Simulation summary

MgCuGe [No. 129]
functional: r2SCAN meta-GGA
closest Cu–Ge contact distance: 2.49 Å
closest Mg–Ge contact distance: 2.73 Å

Zr5Au3 [No. 123]
functional: r2SCAN meta-GGA
closest Zr–Au contact distance: 2.92 Å

Pd14AlSn [No. 123]
functional: r2SCAN meta-GGA
closest Pd–Al contact distance: 2.71 Å
smallest palladium–palladium separation d_min: 2.73 Å
closest Pd–Sn contact distance: 2.75 Å

Hf4Cu2AsP [No. 6]
functional: r2SCAN meta-GGA
closest Cu–P contact distance: 2.33 Å
closest Cu–As contact distance: 2.40 Å
closest Hf–P contact distance: 2.67 Å
closest Hf–Cu contact distance: 2.68 Å

Cs2Cd3ScF12 [No. 166]
functional: r2SCAN meta-GGA
closest Sc–F contact distance: 2.01 Å
closest Cd–F contact distance: 2.15 Å
closest Cs–F contact distance: 3.23 Å

C15 NpFe2 [Fd-3m]
functional: r2SCAN meta-GGA
smallest iron–iron separation d_min: 2.56 Å
closest Np–Fe contact distance: 3.00 Å

Li2YAsO [P4/mmm]
functional: r2SCAN meta-GGA
closest Li–O contact distance: 2.05 Å
closest Y–O contact distance: 2.28 Å
closest Y–As contact distance: 2.89 Å

Ba2Au2Sb [No. 12]
functional: r2SCAN+rVV10
smallest gold–gold separation d_min: 2.76 Å
closest Au–Sb contact distance: 2.78 Å
closest Ba–Au contact distance: 3.44 Å

NaCoCrF6 [No. 163]
functional: r2SCAN+U
closest Cr–F contact distance: 1.92 Å
closest Co–F contact distance: 2.05 Å
closest Na–F contact distance: 2.31 Å

Cs2NaNbOF5 [No. 107]
functional: r2SCAN meta-GGA
closest Nb–O contact distance: 1.78 Å
closest Nb–F contact distance: 2.09 Å
closest Na–F contact distance: 2.39 Å
closest Cs–F contact distance: 3.09 Å

RbCuHgSe2 [P2/c]
functional: r2SCAN+rVV10
closest Cu–Se contact distance: 2.26 Å
closest Hg–Se contact distance: 2.65 Å
closest Rb–Se contact distance: 3.45 Å

Pt2CuGe [No. 63]
functional: r2SCAN meta-GGA
closest Pt–Ge contact distance: 2.51 Å
closest Pt–Cu contact distance: 2.64 Å

C5H12GaN [P21/c]
functional: r2SCAN+rVV10
closest H–C contact distance: 1.09 Å
closest N–C contact distance: 1.48 Å
closest H–Ga contact distance: 1.55 Å

SrPtGeO6 [No. 163]
functional: r2SCAN meta-GGA
closest Ge–O contact distance: 1.89 Å
closest Pt–O contact distance: 1.95 Å
closest Sr–O contact distance: 2.52 Å

KMnGeF5 [No. 15]
functional: r2SCAN+U
closest Ge–F contact distance: 1.92 Å
closest Mn–F contact distance: 2.11 Å
closest K–F contact distance: 2.56 Å

Sr3Ag7Al2 [No. 166]
functional: r2SCAN meta-GGA
closest Ag–Al contact distance: 2.67 Å
smallest silver–silver separation d_min: 2.92 Å
closest Sr–Al contact distance: 3.39 Å
closest Sr–Ag contact distance: 3.41 Å

TlPdI2Br6 [No. 1]
functional: r2SCAN+rVV10
closest Pd–Br contact distance: 2.46 Å
closest I–Br contact distance: 2.69 Å
closest Tl–Br contact distance: 3.11 Å

Cs3K3MgF8 [No. 166]
functional: r2SCAN meta-GGA
closest Mg–F contact distance: 2.05 Å
closest K–F contact distance: 2.61 Å
closest Cs–F contact distance: 2.91 Å

Sc2Co2Sn [No. 15]
functional: r2SCAN meta-GGA
smallest cobalt–cobalt separation d_min: 2.17 Å
closest Co–Sn contact distance: 2.59 Å
closest Sc–Co contact distance: 2.76 Å

C14H10N2O2 [P-1]
functional: r2SCAN+rVV10
closest C–H contact distance: 1.08 Å
closest C–N contact distance: 1.16 Å
closest C–O contact distance: 1.21 Å
smallest carbon–carbon separation d_min: 1.37 Å

SrNi2Al [No. 194]
functional: r2SCAN meta-GGA
closest Ni–Al contact distance: 2.42 Å
closest Sr–Ni contact distance: 2.95 Å

LuOsB2 [No. 62]
functional: r2SCAN meta-GGA
smallest boron–boron separation d_min: 1.77 Å
closest Os–B contact distance: 2.22 Å
closest Lu–B contact distance: 2.55 Å

Ba6BiSb2As [No. 14]
functional: r2SCAN+rVV10
closest Ba–As contact distance: 3.19 Å
closest Ba–Bi contact distance: 3.40 Å
closest Ba–Sb contact distance: 3.45 Å

Lu5Ni2In4 [Pbam]
functional: r2SCAN meta-GGA
closest Lu–Ni contact distance: 2.67 Å
closest Ni–In contact distance: 2.78 Å
closest Lu–In contact distance: 3.08 Å